First-principles data

compound & symmetry & case & observed & method & remark & result \\
\hline
wurtzite-type AlN with indium substituted on 8.33% of the cation sites & - & (0001) film at +2% biaxial strain, one quasi-random Al44In4N48 cell & - & r2SCAN+rVV10 & this method missed its lab check & thickness-extensional coupling factor squared, k_t² 10.7 % \\
gas-phase reaction AlBrCl2 → AlCl2 + Br & - & - & - & a collision-limit estimate on CCSD(T)//PBE0-D3(BJ) with Lindemann falloff & not checked against measurements & decadic logarithm of the maximum rate coefficient in s⁻¹ at 300 °C in 100 Pa of N$_2$ -24.0 \\
Mo(110) clean surface & - & reaction Cl* + H* → HCl (ligand's removal by adsorbed hydrogen; following HCl → Cl* + H*), 1.12 nm² cell & - & r2SCAN+rVV10 & not checked against measurements & reaction energy with products at infinite separation 3.11 eV \\
MgZn2-type Ru$_2$Sc & - & - & a = 5.195, c = 8.525 Å (MgZn2 type (C14)) & r2SCAN & - & cell parameter a 5.095 Å; unit-cell parameter c 8.611 Å \\
hafnon (HfSiO$_4$) & - & silicon-site vacancy, charge -3, spin 1/2, about Cs symmetry, nucleus: Si with 4 O at 1.62 to 1.63 Å, 3.73 Å from the atom with the most spin & - & PBEsol on HSE06 geometries & this charge is never the stable one; the isotropic part lacks core polarization & ²⁹Si Fermi contact term -28.9 MHz; anisotropic HF interaction constant b for ²⁹Si (defined by A∥ = a + 2b) -3.17 MHz \\
the reaction AlI* + H* → Al* + HI* on Al-terminated Al3Ta(110) & - & - & - & rev-vdW-DF2 & this method puts whole depositions too far uphill; the surface itself rearranges & ΔE$_{rxn}$ (species adsorbed separately) 1.07 eV \\
BuPO3H2 adsorbed on Si(100)-(2×1), with one Cl on each dimer atom & - & coverage 0.42 per nm², reacted: 1 of its O on 1 Si, Cl came loose from the slab, and in the surface 1 Si-Cl bond opened & - & rev-vdW-DF2//r2SCAN+rVV10 & not checked against measurements; other products may be lower & reactive adsorption energy relative to the gas-phase molecule (negative = exothermic) -0.80 eV \\
RhSi & #62 & random distribution of rhodium vacancies, 12.0 per 100 lattice sites, or 24% of the Rh sites & - & PBEsol & - & electronic density of states at the Fermi energy, N(E$_F$) 0.33 states/(eV atom) \\
neutral Ne atom interacting with a neutral Ru atom in vacuum & - & lowest electronic state found, relative to the separate atoms & - & scalar-relativistic CCSD(T) & not checked against measurements & two-body interaction energy at 1.2 Å separation 28.95 eV; two-body interaction energy at 1.3 Å separation 18.79 eV; two-body interaction energy at 1.4 Å separation 12.31 eV; two-body interaction energy at 1.5 Å separation 8.108 eV; two-body interaction energy at 1.6 Å separation 5.385 eV; two-body interaction energy at 1.8 Å separation 2.666 eV \\
neutral K atom interacting with a neutral Zn atom in vacuum & - & lowest electronic state found, positive if the Zn end is positive & - & scalar-relativistic r2SCAN & - & dipole moment at R = 0.5 Å -0.04 D; dipole moment at R = 0.6 Å -1.47 D; dipole moment at R = 0.7 Å -3.02 D; dipole moment at R = 0.8 Å -3.83 D; dipole moment at R = 0.9 Å -4.55 D; dipole moment at R = 1 Å -5.22 D \\
Ru(acac)3 adsorbed on amorphous Al2O3 with 7.2 OH per nm² & - & coverage 0.45 per nm², intact & - & ωB97M-V//r2SCAN+rVV10 & not checked against measurements; partly dissociated, with a bond stretched by over 18%; one small patch, and a learned potential made the glass; the surface is metastable, as it has a lower form; a bond of the surface opens & adsorption energy E$_{ads}$ (negative = exothermic) -2.09 eV \\
Ge-alloyed polar Pca2₁ Hf$_{0.25}$Zr$_{0.75}$O$_2$ with Ge on 3.12% of cation sites & - & stress-free, one quasi-random Zr24Hf7GeO64 cell, single domain, axis 1 the long one and 3 along the polarization as counted from fluorite & - & r2SCAN+rVV10 & not checked against measurements & elastic stiffness C$_{44}$ 86 GPa; elastic stiffness C$_{55}$ 82 GPa; elastic stiffness C$_{66}$ 120 GPa \\
amorphous ternary oxide containing gallium and zinc in a mole ratio of 1 to 2 & - & O atom (bonded to 4 Zn; 3.19 Å from the defect) at an O vacancy (charge 0; the missing O was bonded to 4 Zn; nearest metals Zn at 1.5 Å, Zn at 1.5 Å, Zn at 1.8 Å, Ga at 2.9 Å and Zn at 3.0 Å) & - & r2SCAN & not checked against measurements; a learned potential made the glass; with the core hole its sign may differ & O 1s binding energy shift in the initial-state approximation, relative to the O mean in the pristine film 0.01 eV; initial-state O 1s core-level binding energy shift relative to the same atom in the defect-free structure -0.11 eV \\
amorphous In$_2$O$_3$ & - & In atom (bonded to 5 O; 3.88 Å from the defect) at an O vacancy holding one H (charge +1; as H on metal; the missing O was bonded to 3 In; nearest metals In at 2.2 Å, In at 2.2 Å, In at 2.3 Å, In at 3.8 Å and In at 3.8 Å) & - & LAK on r2SCAN geometries & such values missed their lab check, which had only other elements; a learned potential made the glass; the sign means little, as η is near 1 & nuclear quadrupole interaction constant C_Q(¹¹⁵In) 88 MHz \\
polar o-ZrO$_2$ co-doped on the cation sublattice with In (12.5%) and Ta (12.5%) & - & stress-free, one quasi-random Zr24In4Ta4O64 cell, single domain, axis 1 the long one and 3 along the polarization as counted from fluorite & - & r2SCAN+rVV10 & not checked against measurements & piezoelectric stress constant e33 -1.83 C/m2; piezoelectric stress constant e31 -2.45 C/m2; piezoelectric stress constant e32 -1.92 C/m2; piezoelectric stress constant e15 -0.35 C/m2; piezoelectric stress constant e24 0.67 C/m2 \\
CdS & #216 & shifted antiphase boundary (APB) on the (110) plane, after sliding sideways from the ideal structure & - & LDA on r2SCAN geometries & not checked against measurements & planar fault energy 406 mJ/m² \\
the aqueous cleavage of the Sn-O bond of Sn(OH)3-OGa(OH)2(H2O) (a cluster model of an oxide of In, Ga, Zn or Sn, such as IGZO or ITO) by HF with H3O⁺ & - & 3 further explicit waters, etchant at 1 mol/L, its parts already together, a path on which the metal first binds the new group & - & ωB97M-V/SMD//B3LYP-D4 & this method missed its lab check; the metal has fewer neighbors than in many solids, so may react far more easily than its film; the metal may hold too few waters; ωB97M-V's barriers on metals are below measured ones; forms with a further bridge, which can be much lower, were left out & gas-phase electronic contribution to the activation free energy at 25 °C 93.4 kJ/mol; ΔΔG‡_solv (continuum model, 25 °C) -34.9 kJ/mol; ZPE correction to the activation free energy at 25 °C -2.7 kJ/mol; ΔH‡_thermal (25 °C, excl. ZPE) -3.1 kJ/mol; activation entropy term −TΔS‡ at 25 °C 5.3 kJ/mol \\
the gas-phase dissociative ionization e⁻ + ScCp → Sc + Cp⁺ + 2 e⁻ & - & - & - & r2SCAN-D4//ωB97X-D3(BJ) & not checked against measurements & 0 K thermochemical threshold energy 12.14 eV \\
InGaZnO$_4$ (amorphous, low density, 5.53 g/cm³) & - & O atom (neighbours Zn at 1.91 Å (which has 4 O), Zn at 1.91 Å (4 O), In at 2.06 Å (4 O); H at 2.27 Å; 2.27 Å from the defect) at interstitial H (charge 0; as H on metal; nearest metals Zn at 1.7 Å, In at 2.4 Å, Zn at 2.7 Å, Zn at 3.0 Å and Zn at 3.8 Å) & - & LAK on r2SCAN geometries & a learned potential made the glass; the structure isn't a minimum in HSE06; this form is never the stable one in HSE06 & s-orbital spin population in the atom's PAW sphere 0.006 electrons; on-site p spin magnetisation within the PAW radius 0.107 electrons \\
Mo(CO)6 adsorbed on bare Ni(111) & - & coverage 1.20 per nm², intact & - & r2SCAN+rVV10 & at best metastable, as a reacted form is lower in r2SCAN+rVV10 & net QTAIM charge of the adsorbate -0.97 e; adsorbate-induced work function change 0.24 eV; absolute Hirshfeld spin moment of the adsorbate 0.03 μ_B \\
Ta(CH$_2$)(CH$_3$)(ads) → Ta(CH$_3$)(ads) + CH$_2$(ads) on TaSi$_2$(10$\bar{1}$2) with Si termination & - & - & - & harmonic transition-state theory on RPBE//rev-vdW-DF2 & the surface itself rearranges & log10 of the reverse rate constant in s⁻¹ at 300 °C, per site at unit coverages 3.7 \\
interfacial carbon interstitial in coincidence-matched Al$_3$Sc(111)/TiN(111) with the TiN slab terminated by N & - & one solute atom per 0.87 nm², matched at 1:4 surface cells, rotated by 0°, TiN strained by -3.4% and -3.4% & - & RPBE & the same calculation in r2SCAN missed its lab check; an idealized interface, with no sites tried inside the TiN; the conductor would break within itself first & solute-induced change in the work of separation per solute atom in the Rice-Wang model, solute on the TiN side after fracture (negative = embrittling) -1.06 eV \\
neutral In atom interacting with a neutral Te atom in vacuum & - & lowest electronic state found, relative to the separate atoms & - & scalar-relativistic MP2 & not checked against measurements & two-body interaction energy at 0.9 Å separation 465.6 eV; two-body interaction energy at 1 Å separation 294.6 eV; two-body interaction energy at 1.1 Å separation 186.6 eV; two-body interaction energy at 1.2 Å separation 119.1 eV; two-body interaction energy at 1.3 Å separation 76.77 eV; two-body interaction energy at 1.4 Å separation 49.82 eV \\
a-In–Ga–Zn–O with cation ratio In:Ga:Zn = 5:1:6 & - & O atom (neighbours Ga at 1.86 Å (which has 4 O), In at 2.12 Å (5 O), In at 2.28 Å (6 O), In at 2.47 Å (5 O); 2.33 Å from the defect) at interstitial H (charge -1; as H on metal; nearest metals In at 1.9 Å, Zn at 1.9 Å, Zn at 2.4 Å, In at 2.5 Å and Ga at 3.2 Å) & - & HSE06 on r2SCAN geometries & such values missed their lab check; a learned potential made the glass; usually not the lowest form at this charge & ¹⁷O C_Q 4.81 MHz; quadrupolar asymmetry 0.35 \\